Computed values

Compound  Symmetry  System  Method  Remark  Result
the reaction Ru(chd)(CO)3* → Ru(CO)3* + chd* on Al-terminated RuAl(100) precovered with 14.9 Al per nm²  -  1.61 nm² cell, chd: 1,3-cyclohexadiene  RPBE//rev-vdW-DF2  the surface itself rearranges; the layer is metastable; DFT didn't follow the whole path; the reactant is unbound in this method, so this means little  forward barrier Ea,fwd, referenced to the adsorbed reactant 1.25 eV
gaseous IrMe(CO)3  -  name: tricarbonyl(methyl)iridium  CCSD(T)//ωB97X-D3(BJ)  not checked against measurements  vertical ionization potential 8.64 eV; adiabatic IE 8.50 eV; vertical first electron affinity 0.96 eV; adiabatic electron affinity 1.19 eV; VDE (anion) 1.24 eV
M-phase (P21/c) Hf0.5Zr0.5O2 (-111) film with 6 layers of metal ions and vacuum on both sides  -  Hf and Zr in alternate planes, bare, doped with 2 In for Hf and 1 O vacancy per 44 Å² cell, dopants in the outermost cation layer  r2SCAN on r2SCAN+rVV10 geometries  the same calculation in r2SCAN+rVV10 missed its lab check  In segregation energy from the middle of the slab, negative values favourable -0.889 eV per In
aqueous cleavage of the Ge-O bond of GeH(GeH3)2-OH (a cluster model of germanium) by water  -  3 further explicit waters, in pure water, associative path  ωB97M-V/SMD//B3LYP-D4  this method missed its lab check  Gibbs free energy barrier at 25 °C (largest rise from the reactants or any preceding minimum) 101.5 kJ mol⁻¹; log₁₀(k_TST/s⁻¹) per bond (pure H₂O, 25 °C) -5.0
CH3CH2OH* → CH2CH2OH* + H* step on the (0001) facet of Ru precovered with 1.3 DMPD per nm²  -  1.59 nm² cell, dmpd: 2,4-dimethylpentadienyl  harmonic transition-state theory on rev-vdW-DF2  this method missed its lab check on clean surfaces' barriers; any barrier to entering the layer is left out  log10 of the reactive sticking probability at 300 °C, assuming no blocking by the layer -3.2
single silicon vacancy near the boundary between SiO2 and (110) Si0.75Ge0.25 epitaxially strained to Si  -  8.7 Å into the Si0.75Ge0.25 from interface 1, at a site bonded to 3 Ge + 1 Si  hybrid DFT (HSE06)  one site in one model; not converged with the cell's size; this method missed its lab check  effective U for charge state +1 0.10 eV; effective U for charge state 0 0.79 eV
4H-silicon carbide  -  Pt_i, 4H polytype, charge +1, spin 1/2, about C1 symmetry, nucleus: C with 4 Si at 1.84 to 2.04 Å and 1 Pt at 2.18 Å, 3.38 Å from the atom with the most spin  DD-PBE0 on HSE06 geometries  -  carbon-13 contact hyperfine coupling 1.70 MHz; dipolar part of the ¹³C hyperfine interaction, (A∥ − A_iso)/2 5.53 MHz; ∫(ρ↑ − ρ↓) dV over the atom's Voronoi cell 0.051 electrons
reaction Mo(C6H6)2* → Mo(cyclo[CCHCHCHCHCH])(C6H6)* + H* on Mo(321) precovered with 1.2 C6H6 per nm²  -  1.67 nm² cell  r2SCAN+rVV10//rev-vdW-DF2  the same calculation in rev-vdW-DF2 missed its lab check on clean surfaces' barriers; an adsorbate's ring lies on the surface, and has nearly left its metal; DFT didn't follow the whole path  forward barrier Ea,fwd, referenced to the adsorbed reactant 0.32 eV
Ge_Ga near the Si3N4/GaN polar-face interfaces  -  3.2 Å into the GaN from interface 1, the Ga face, (0001), of GaN against Si3N4  HISS  one site in one model; shallow levels aren't counted  most stable defect charge state with the Fermi energy at the valence-band maximum of GaN 1 e; stable charge state at the CBM of GaN -1 e
amorphous oxide with a metal composition of In:Ga:Zn = 3:1:1  -  Ga atom (bonded to 4 O; 3.31 Å from the defect) at an O vacancy holding one H (charge -1; as H on metal; the missing O was bonded to 2 In and 2 Zn; nearest metals Zn at 1.7 Å, Zn at 1.9 Å, In at 2.4 Å, Zn at 2.5 Å and Ga at 3.2 Å)  HSE06 on r2SCAN geometries  such values missed their lab check; a learned potential made the glass; it may ionize in a larger cell; metals trap two of the electrons, and in HSE06 such forms are almost never as stable as charge +1; includes a lasting rearrangement of the glass  C_Q (e²qQ/h) of ⁷¹Ga 17.0 MHz
zirconium mononitride  No. 225  in tension along [110], other stresses relaxed  DFT (r2SCAN)  -  lateral strain normal to both the tensile axis and [001] at 1% elongation -0.4 %; lateral strain normal to both the tensile axis and [001] at 2.5% elongation -1.0 %; lateral strain normal to both the tensile axis and [001] at 5% elongation -1.9 %; lateral strain normal to both the tensile axis and [001] at 7.5% elongation -2.6 %; lateral strain normal to both the tensile axis and [001] at 10% elongation -3.2 %; lateral strain normal to both the tensile axis and [001] at 12.5% elongation -3.6 %
unterminated amorphous InGaZnO4  -  one impact of a neutral 25 eV Ar atom, incident along the normal, on a line that passes 0.86 Å from O 2.0 Å below the top and 1.02 Å from Zn 2.0 Å below the top, slab at 0 K  r2SCAN molecular dynamics  not checked against measurements; one trajectory, not a mean; a learned potential made the glass  Ar kinetic energy after reflection 2.38 eV; ratio of outgoing to incoming kinetic energy for scattered argon 9.5 %; Ar reflection angle (from the surface normal) 22 °; scattering angle of reflected Ar relative to the incident direction 158 °
monoclinic hafnia  No. 14  (N_O + Sn_Hf) complex, charge +2, spin 1/2, on the O site with 3 Hf at a mean 2.08 Å, about C1 symmetry, nucleus: O with 3 Hf at 2.05 to 2.15 Å, 2.6 Å from the atom with the most spin  r2SCAN on HSE06 geometries  -  ∫(ρ↑ − ρ↓) dV over the atom's Voronoi cell 0.037 electrons
InP (F-43m) with Cl replacing 3.12% of the P atoms (6.1×10²⁰ cm⁻³)  -  periodic array of neutral dopants, at the undoped r2SCAN+rVV10 lattice, site symmetry m, no spin-orbit coupling  DFT (r2SCAN)  not checked against measurements; the host is distorted throughout the cell  energy shift on doping of the lowest component of the split conduction band minimum -1.372 eV; spectral weight (split conduction band edge, lowest level) 8 %; shift of the second-lowest split CBM level upon doping -0.966 eV; spectral weight (split conduction band edge, 2nd-lowest level) 8 %; doping-induced conduction band edge shift ΔEc for the third split level from the bottom 0.106 eV; SW of the third-lowest conduction-band-edge sublevel 75 %
MoCl4* on Si-terminated tetragonal MoSi2(112) with Mo* preadsorbed at 19.4 nm⁻²  -  1.24 nm² cell  rev-vdW-DF2  an adsorbed state may be short-lived; it may split as it lands  net charge of the adsorbed species by Bader analysis -1.32 e; change in surface work function after adsorption 0.38 eV; highest harmonic wavenumber of the adsorbate 278 1/cm
Si3H8(ads) → SiH3SiH2(ads) + SiH3(ads) on Si-terminated WSi2(112) (tetragonal phase) precovered with 14.5×10¹⁴ Si atoms/cm²  -  1.24 nm² cell  harmonic transition-state theory on RPBE//rev-vdW-DF2  the surface itself rearranges; the layer rearranges into a lower form than its reference; an adsorbed state may be short-lived; the search may have missed a lower arrangement of the layer; the reactant is unbound in this method, so this means little  log10 of the forward rate coefficient in s⁻¹ at 200 °C -1.9; log10 of the forward rate coefficient in s⁻¹ at 300 °C 0.4; log10 of the forward rate coefficient in s⁻¹ at 400 °C 2.1